Relaxed structures from a DFT study of interstitial O near the interface of amorphous Al2O3 on amorphous In3GaZn2O8

They can include metastable forms and reference structures, such as a clean host or a free molecule. Learned potentials proposed many of the starting structures, and made any amorphous part.

A periodic cell (Al104Ga20In60O317Zn40, charge -1, net moment 1 μB), relaxed in HSE06:
541
Lattice="11 11 0 -11 11 0 0 0 26.1985" pbc="T T T"
O 7.543 9.45 0.233
O 0.363 10.102 0.213
O 0.338 21.042 0.202
In -2.695 3.511 0.304
O -3.463 9.464 0.261
In -2.741 14.522 0.399
O -5.442 7.16 0.604
O 5.539 7.173 0.626
In 2.591 14.748 0.634
In 2.588 3.744 0.668
Zn -4.085 11.221 0.805
Zn 6.933 11.205 0.816
Zn -7.392 11.336 0.784
Zn 3.596 11.337 0.753
O -1.739 5.153 1.042
Ga -5.238 5.272 1.032
O -1.744 16.172 1.021
In 3.466 7.463 1.094
O 1.318 7.73 1.144
In -1.62 9.114 1.112
O 5.984 14.173 1.107
Ga -5.254 16.29 1.055
In 3.492 18.452 1.099
O 1.332 18.699 1.144
In -1.608 20.077 1.068
O -4.996 14.192 1.152
O 3.876 5.216 1.426
In 0.098 6.033 1.407
O 3.884 16.21 1.404
In 0.119 17 1.417
Zn 0.05 2.413 1.585
Zn 0.073 13.419 1.617
O -1.826 2.253 1.683
O -7.72 9.662 1.75
O 3.278 9.678 1.742
O -1.797 13.267 1.719
O -7.684 13.028 1.931
O 3.296 13.03 1.906
Zn -9.659 9.702 1.95
Zn 1.34 9.725 1.957
O 1.066 3.934 2.282
O 1.06 14.992 2.264
O -1.55 7.489 2.413
O -5.137 11.128 2.445
O 5.857 11.117 2.428
O -1.53 18.488 2.407
O -2.134 10.516 2.601
O 8.859 10.487 2.566
O -10.13 11.786 2.556
O 0.87 11.808 2.592
Zn -2.532 5.703 2.721
Zn -2.515 16.723 2.725
O -4.473 5.65 2.752
In -5.633 13.129 2.787
In 5.37 13.122 2.752
O -4.454 16.663 2.755
O 3.913 7.263 3.149
O -7.075 7.257 3.153
Zn 4.121 5.167 3.425
Zn 4.147 16.163 3.414
Zn -2.13 2.7 3.515
Ga -0.659 11.094 3.526
Ga 10.334 11.083 3.478
Ga -8.655 12.531 3.474
Ga 2.362 12.547 3.486
O 0.572 6.488 3.594
In -6.737 9.435 3.588
O 0.256 9.441 3.634
In 4.261 9.437 3.58
Zn -2.115 13.704 3.552
O 0.575 17.503 3.619
O 0.255 20.437 3.642
O 7.161 12.947 3.945
O -1.561 4.476 4.027
O -3.831 12.96 3.962
O -1.548 15.491 4.028
Ga -0.796 7.719 4.112
Ga -0.796 18.733 4.12
O -4.859 8.928 4.199
O 6.138 8.927 4.193
In -3.736 10.698 4.171
In 7.258 10.697 4.161
O -6.26 14.507 4.192
O 4.741 14.487 4.158
In 0.648 4.419 4.304
Zn 2.313 7.09 4.292
O -7.487 11.33 4.295
O 3.521 11.337 4.29
In 0.658 15.435 4.31
Zn 2.325 18.091 4.295
O -0.982 1.456 4.6
In -4.562 6.898 4.585
In 6.437 6.897 4.574
O -0.958 12.481 4.64
O 2.668 5.257 4.833
O 2.681 16.258 4.826
O 1.77 2.561 4.889
O 1.774 13.583 4.896
O -2.457 7.135 5.003
O -2.46 18.137 5.002
O -8.072 8.689 5.237
O 2.941 8.687 5.228
Zn 1.189 9.486 5.388
Zn 1.172 20.482 5.408
O -2.173 10.176 5.609
O 8.79 10.158 5.619
In -4.684 13.88 5.631
In 6.295 13.879 5.607
O -4.145 4.992 5.676
O -4.133 15.99 5.677
O -0.155 8.091 5.88
O -0.182 19.102 5.907
Zn -6.67 11.495 6.045
O -4.647 11.493 6.002
Zn 4.318 11.512 6.048
O 6.335 11.497 5.994
In -2.038 4.96 6.06
In -2.034 15.969 6.064
In 3.114 3.865 6.217
O 0.116 4.861 6.273
O -5.847 6.931 6.255
O 5.183 6.941 6.263
In 3.093 14.908 6.254
O 0.117 15.863 6.286
Zn 1.16 1.576 6.531
In -1.84 12.043 6.514
In 9.15 12.041 6.484
Zn 1.155 12.613 6.547
O -6.481 13.378 6.609
O 4.491 13.402 6.605
O -2.904 2.938 6.741
In -2.11 8.399 6.837
O -2.886 13.944 6.768
In -2.145 19.393 6.848
O -9.874 10.646 6.9
O 1.154 10.67 6.865
Zn 0.372 6.573 7.062
In -7.119 8.244 7.123
In 3.893 8.24 7.118
Zn 0.36 17.578 7.075
Zn -5.144 5.471 7.308
Zn -5.133 16.471 7.306
O -0.416 2.081 7.45
O -0.41 13.057 7.516
O -1.654 6.399 7.634
O -6.68 10.273 7.596
O 4.323 10.269 7.584
O -1.663 17.408 7.646
O 2.127 2.803 7.752
O 2.105 13.851 7.786
O 1.789 7.767 7.853
O -3.833 8.738 7.936
O 1.76 18.752 7.886
O 7.183 8.735 8.029
In 6.446 10.745 7.997
In -4.554 10.757 8.008
O 4.167 4.702 8.052
O 4.154 15.725 8.073
Ga 0.924 9.475 8.215
Ga 0.909 20.459 8.259
O -2.634 11.559 8.432
O 8.364 11.552 8.401
O -0.822 9.114 8.745
In -6.996 13.508 8.694
In 3.996 13.529 8.701
In 7.775 13.769 8.841
O -4.191 4.819 8.912
O -5.037 12.714 8.938
O 5.948 12.719 8.907
In -3.222 13.788 8.872
O -4.181 15.814 8.908
O -0.831 20.149 8.863
In 0.353 2.988 9.103
In 0.343 14.027 9.143
Zn -2.376 5.584 9.249
O -6.626 7.999 9.202
O 4.38 8.019 9.222
Zn -2.383 16.608 9.267
O -1.577 3.827 9.701
Zn 2.23 7.523 9.808
In -4.457 8.13 9.825
O 1.803 9.639 9.835
In 3.944 10.073 9.825
O -1.582 14.858 9.759
Zn 2.219 18.499 9.842
In 6.546 8.16 9.949
O -9.161 9.616 9.852
In -7.028 10.063 9.857
O 3.276 12.018 9.922
In 4.771 5.208 10.013
O -7.694 12.019 9.961
In 4.765 16.236 10.039
O -4.919 10.152 10.158
O 6.05 10.203 10.182
In -1.754 11.138 10.245
In 9.271 11.074 10.205
O -0.088 1.254 10.27
Ga -0.881 8.076 10.316
O -0.11 12.312 10.349
O 1.785 3.779 10.367
O -2.524 7.212 10.376
O -2.526 18.192 10.448
Ga -0.891 19.081 10.429
O 1.708 14.841 10.456
O 0.482 6.925 10.617
Zn -9.438 11.425 10.658
Zn 1.551 11.464 10.667
O -6.426 14.261 10.698
O 4.536 14.281 10.696
O 0.481 17.939 10.705
Zn 5.935 12.581 10.878
Zn -5.07 12.662 10.937
O -3.045 12.723 10.924
O 7.962 12.669 10.868
O 3.159 6.318 11.015
O -5.03 6.53 11.11
O 5.966 6.455 11.126
O 3.164 17.335 11.072
O -1.179 9.534 11.502
Ga -8.057 13.843 11.562
Ga 2.92 13.918 11.593
O -1.219 20.526 11.604
In 1.369 5.344 11.819
In -1.854 2.992 11.884
O -7.289 9.538 12.027
O 3.695 9.511 11.992
In -1.814 14.007 11.961
In 1.329 16.395 11.958
Zn -3.178 6.478 12.136
Zn -3.167 17.403 12.19
In 4.444 7.447 12.268
In -6.536 7.489 12.294
O -8.906 12.367 12.285
O 2.094 12.422 12.297
O -0.179 3.976 12.379
O -3.094 4.605 12.54
O 6.229 8.506 12.603
O 5.334 12.212 12.636
O -0.24 15.081 12.578
O -4.793 8.543 12.737
Zn 5.473 10.308 12.733
O -5.64 12.222 12.704
O -3.05 15.575 12.741
O 2.877 4.169 12.828
Zn -5.502 10.331 12.826
O 2.856 15.214 12.887
O -0.983 1.4 13.264
Ga -1.099 9.006 13.295
O -0.974 12.418 13.313
Ga -1.126 19.984 13.418
O -2.322 7.629 13.485
Ga 0.832 1.444 13.578
In 2.443 9.436 13.643
Ga 0.849 12.51 13.615
O -2.335 18.57 13.562
O 0.593 8.402 13.743
In -8.552 9.429 13.681
O 0.591 19.418 13.805
O 0.823 5.695 13.953
O 3.382 7.512 13.985
O 3.421 18.522 14.026
Al -0.073 4.223 14.099
Ga 5.855 13.116 14.111
O 0.822 16.75 14.123
Al -3.495 4.266 14.222
Ga -5.084 13.025 14.233
O 5.658 14.95 14.192
O 7.681 13.454 14.297
O -5.346 14.861 14.297
Al -0.1 15.298 14.318
Zn 3.812 4.425 14.391
Al -3.506 15.223 14.406
Zn 3.841 15.568 14.396
O 1.355 10.981 14.525
O -3.279 13.426 14.497
In 7.023 8.437 14.557
In -3.886 8.517 14.61
O 6.144 10.309 14.622
O -9.624 10.989 14.563
O 0.921 2.904 14.697
O -4.64 10.474 14.69
O -1.577 9.958 14.825
O 0.911 13.922 14.783
O -1.602 4.511 14.916
Al 0.693 7.087 14.932
O 9.32 9.96 14.907
In 9.088 12.114 15.142
Al 0.689 18.172 15.088
In -1.826 12.103 15.242
O -3.731 5.725 15.335
O -1.561 15.528 15.337
O -3.783 16.673 15.447
O -7.908 9.411 15.729
O 3.016 9.359 15.705
Al 3.584 7.607 15.839
O 5.096 12.586 15.763
O 3.976 5.739 15.911
Al -2.039 5.91 15.934
O -0.845 7.239 15.859
O 5.525 7.636 15.934
Al -7.341 7.656 15.877
O -5.764 12.559 15.946
O -5.375 7.701 15.956
O 4.077 16.786 15.955
O -0.788 18.386 16.021
O 1.864 6.854 16.195
Al 1.801 10.535 16.231
Al 5.933 11.054 16.167
Al -2.191 17.272 16.164
O 2.979 3.504 16.269
Al -1.254 8.966 16.296
Al -9.168 10.543 16.278
Al -4.838 11.071 16.312
O 3.008 14.561 16.294
O 1.957 17.924 16.259
Al 1.192 2.633 16.448
Al 5.678 5.813 16.424
Al -5.199 5.865 16.427
O 8.004 8.099 16.528
O 7.542 11.647 16.526
Al -1.354 20.135 16.524
O -0.643 2.056 16.62
O -2.94 8.536 16.63
Al 1.229 13.673 16.552
Al 2.331 5.171 16.703
O -0.614 13.111 16.718
Al 2.385 16.227 16.712
O -3.165 11.445 16.796
O 2.055 12.144 16.849
O 0.273 9.727 16.911
O -8.98 12.164 16.914
Al 4.539 13.872 16.895
Al -6.499 13.843 16.967
O 0.669 15.383 17.025
O 0.374 20.717 16.957
O 0.627 4.279 17.05
Al -1.256 14.73 17.237
O 5.787 15.144 17.199
O -5.328 15.159 17.257
O 5.46 9.83 17.354
O -5.489 9.871 17.42
Al -1.229 3.496 17.471
O -2.143 5.06 17.483
Al 6.46 8.219 17.47
Al -4.47 8.297 17.503
O 8.818 10.345 17.667
O -2.157 16.289 17.683
O -2.973 13.962 17.778
O 3.809 7.75 17.858
O -7.121 7.783 17.885
O 8.099 13.753 17.913
O -4.378 6.446 17.961
O -4.5 17.375 18.002
Al -3.702 4.304 18.132
Al -3.789 15.493 18.133
O 2.583 10.267 18.197
Al 4.065 9.399 18.338
O -8.376 10.305 18.252
Al 8.038 11.984 18.25
Al -3.087 12.31 18.328
Al -6.9 9.435 18.366
O 4.255 12.988 18.373
O 2.512 5.308 18.451
O -6.823 13.036 18.475
O 2.552 16.33 18.465
Al 0.821 9.643 18.646
Al 2.557 12.141 18.668
O 1.45 13.608 18.73
Al 0.877 20.645 18.69
Al -8.481 12.154 18.753
O 1.418 2.587 18.897
Al 2.672 6.967 18.949
Al 1.072 15.413 19.04
Al 2.724 17.989 18.955
Al 1.086 4.376 19.111
O 1.302 8.022 19.138
O 6.516 11.538 19.142
O -0.783 14.556 19.101
O -0.782 3.524 19.241
O 6.756 8.521 19.217
O -4.526 11.675 19.17
O 1.369 19.037 19.217
O -4.185 8.573 19.259
O -0.859 9.132 19.267
O -1.68 11.94 19.342
O -0.788 20.117 19.323
Al -0.122 12.907 19.446
O 0.039 16.81 19.444
O 0.027 5.776 19.472
O 0.782 11.245 19.509
O 9.334 11.989 19.547
Al -0.109 1.88 19.649
O -10.197 11.228 19.611
Al -3.795 6.828 19.664
Al -3.824 17.814 19.706
O -3.502 4.755 19.858
Al -0.349 7.474 19.905
Al 5.131 12.531 19.882
O -3.554 15.777 19.893
Al -1.587 16.089 19.87
Al -0.334 18.472 19.931
Al -1.572 5.066 20.001
O -2.086 6.829 20.023
Al -5.938 12.585 19.983
O -2.104 17.857 20.038
O 4.513 9.392 20.128
O -6.47 9.405 20.157
Al 6.393 10 20.248
Al -1.536 10.411 20.236
Al -4.628 10.043 20.282
Al 9.495 10.388 20.272
O 3.389 11.915 20.342
O -7.655 11.928 20.443
O 3.404 6.811 20.542
O 3.458 17.801 20.548
O 1.829 4.35 20.925
O -5.052 6.429 20.877
O 5.898 6.425 20.902
O 5.903 13.874 20.901
O 1.824 15.34 20.878
O -5.115 13.874 20.992
O 7.981 10.141 21.05
O -3.037 10.266 21.056
O 0.445 12.943 21.201
Al -6.166 7.804 21.3
Al 4.791 7.806 21.28
Al -4.882 15.671 21.333
Al 6.123 15.677 21.299
O 0.451 1.915 21.368
Al 3.793 10.533 21.442
Al 0.937 11.233 21.405
O -5.435 11.406 21.393
O 5.593 11.403 21.368
O 2.075 9.882 21.531
Al -7.208 10.527 21.495
Al -10.05 11.195 21.507
O 0.157 7.476 21.607
O -8.914 9.844 21.591
O -1.19 15.672 21.58
Al 2.938 16.512 21.616
O 0.137 18.449 21.644
O -1.207 4.66 21.69
Al 2.928 5.539 21.66
O -0.598 10.454 21.709
O 10.405 10.411 21.77
O -4.838 8.833 21.975
O 6.123 8.812 21.965
Al 1.393 3.132 22.119
Al 1.355 14.121 22.053
O 4.333 4.603 22.237
Al 6.457 12.756 22.224
O 4.358 15.59 22.191
Al -4.505 12.719 22.314
Al 1.68 8.2 22.386
Al 1.704 19.153 22.394
Al 0.113 5.805 22.549
Al 0.089 16.761 22.481
O -7.38 8.26 22.594
O 3.596 8.293 22.58
Al 7.551 9.511 22.623
Al -3.455 9.63 22.643
O 8.132 13.214 22.719
O -2.844 13.323 22.692
O -3.836 4.816 22.821
O 1.883 6.361 22.812
O -3.836 15.873 22.842
O 1.874 17.295 22.782
Al -2.237 3.976 22.953
O -8.246 13.42 23.046
O 2.748 13.437 22.976
Al -2.179 15.138 22.959
O 0.67 4.103 23.343
O -7.031 10.932 23.312
O 3.974 10.94 23.256
O 0.6 15.043 23.305
Al -0.556 10.061 23.408
O 0.99 11.464 23.401
Al -0.562 20.942 23.44
O -2.035 8.974 23.465
O -9.996 11.396 23.483
Al -6.871 14.417 23.537
Al 4.131 14.411 23.494
O -2.035 19.846 23.453
O 7.043 10.988 23.607
O -3.99 11.115 23.566
O -5.425 13.411 23.705
O 5.569 13.376 23.655
O -1.21 16.862 23.746
O -1.066 6.043 23.815
Al 2.631 11.874 23.836
O 0.724 8.861 23.86
Al -8.364 11.864 23.912
O 0.741 19.776 23.871
O -5.984 6.435 24.083
O 4.963 6.431 24.121
Al -4.433 5.764 24.225
Al -6.866 7.891 24.217
Al 4.086 7.891 24.207
Al 8.358 12.217 24.208
Al -4.489 16.757 24.244
Al -5.597 10.804 24.346
Al 5.378 10.771 24.324
Al -2.459 12.548 24.261
Al -1.754 7.468 24.417
Al -1.782 18.346 24.418
O -1.666 3.517 24.592
O 9.786 11.246 24.565
O -1.172 11.362 24.561
O -1.669 14.368 24.601
O -3.451 7.139 24.816
O -5.639 9.101 24.818
O 5.328 9.082 24.814
O -3.483 18.109 24.84
Al 0.067 14.84 24.949
Al 0.059 3.888 24.953
Al 0.496 0.596 25.345
Al 0.529 11.617 25.347
O -6.997 14.389 25.322
O 4.006 14.38 25.275
O 2.774 8.054 25.351
O 2.807 19.022 25.354
O 2.35 11.622 25.513
O -4.389 4.629 25.582
Al 0.981 8.447 25.627
O -8.677 11.638 25.589
O 7.445 12.757 25.624
Al -5.32 13.583 25.601
Al 5.67 13.554 25.576
O -4.417 15.624 25.6
Al 1.001 19.384 25.627
O -3.548 12.798 25.655
O 0.384 2.322 25.819
O -0.782 7.855 25.829
Al -4.473 8.206 25.811
Al 6.501 8.202 25.812
O 5.174 11.739 25.802
O -5.819 11.757 25.835
O -0.765 18.751 25.791
O 0.459 13.332 25.856
O 1.03 4.928 26.005
O 1.023 15.93 25.958
